First-principles data

At the SevenNet-l3i5+D3(BJ) (machine-learned potential) level, Be₂ScN₂Cl [P6̄m2, no. 187] shows an elastic constant C44 of 47.45 GPa, a Poisson's ratio (Hill average) of 0.305, a longitudinal speed of sound in a polycrystal of 8.983 km/s, a transverse speed of sound in a polycrystal of 4.758 km/s and an elastic Debye temperature of 732.0 K.
According to PET-OMat-S (machine-learned potential), Zr₂FeNi₃ intermetallic [R3̄m, no. 166] has an elastic constant C44 of 54.57 GPa, a Poisson's ratio (Hill average) of 0.300, a longitudinal speed of sound in a polycrystal of 5.020 km/s, a transverse speed of sound in a polycrystal of 2.683 km/s and an elastic Debye temperature of 369.4 K.
According to PET-MAD-S 1.6 (machine-learned potential), VMoC₂ (vanadium molybdenum carbide) [P4/mmm, no. 123] has an elastic constant C44 of 108.3 GPa, a Poisson's ratio (Hill average) of 0.279, a longitudinal speed of sound in a polycrystal of 7.950 km/s, a transverse speed of sound in a polycrystal of 4.399 km/s and an elastic Debye temperature of 683.3 K.
At the PET-OMat-S (machine-learned potential) level, NiRu intermetallic [P4/mmm, no. 123] (on the lattice of NiFe) shows an elastic constant C44 of 247.8 GPa, a Poisson's ratio (Hill average) of 0.324, a longitudinal speed of sound in a polycrystal of 7.237 km/s, a transverse speed of sound in a polycrystal of 3.695 km/s and an elastic Debye temperature of 551.0 K.
According to MACE-MPA-0 (machine-learned potential), HfVTiN3 [P3m1] has an elastic constant C44 of 140.6 GPa, a Poisson's ratio (Hill average) of 0.277, a longitudinal speed of sound in a polycrystal of 6.852 km/s, a transverse speed of sound in a polycrystal of 3.803 km/s and an elastic Debye temperature of 585.4 K.
According to Stillinger-Weber (force field), Zn₂HgSTe₂ [P3m1, no. 156] has an elastic constant C44 of 20.52 GPa, a Poisson's ratio (Hill average) of 0.350, a longitudinal speed of sound in a polycrystal of 3.906 km/s, a transverse speed of sound in a polycrystal of 1.878 km/s and an elastic Debye temperature of 210.2 K.
According to MACE-MPA-0 (machine-learned potential), Zn₆S₂Se₃Te [P3m1, no. 156] has an elastic constant C44 of 19.90 GPa.
At the PBE level, L12 TiZn₃ [Pm3̄m, no. 221] shows an elastic constant C44 of 75.05 GPa, a Poisson's ratio (Hill average) of 0.307, a longitudinal speed of sound in a polycrystal of 4.867 km/s, a transverse speed of sound in a polycrystal of 2.570 km/s and an elastic Debye temperature of 345.9 K.